Calculated properties

MoI on Mo(111)
functional: optB88-vdW//rev-vdW-DF2
remark: the same calculation in rev-vdW-DF2 missed its lab check
formation energy (reference species: Mo(s), HI(g), H2(g)): -2.36 eV

Ru(cyclo[C(CH(CH2)(CH3))CHCHC(CH3)CHCH]) adsorbed on Ru(10-15)
functional: r²SCAN+rVV10//rev-vdW-DF2
remark: the same calculation in rev-vdW-DF2 missed its lab check
formation energy (reference species: Ru(s), CH4(g), H2(g)): 6.98 eV

cyclo[CH2CH2CHCHCH] adsorbed on Si-terminated PtSi(011) (axes b < a < c)
functional: RPBE//rev-vdW-DF2
remark: the same calculation in rev-vdW-DF2 missed its lab check
ΔEf [CH4(g)/H2(g) reference]: 5.07 eV

Rh(PF3)2/RhSi(011) (MnP-type, Si-terminated, axes b < a < c)
functional: RPBE//rev-vdW-DF2
remark: the same calculation in rev-vdW-DF2 missed its lab check
ΔE_form (ref. Rh(s), HF(g), PH3(g), H2(g)): -3.91 eV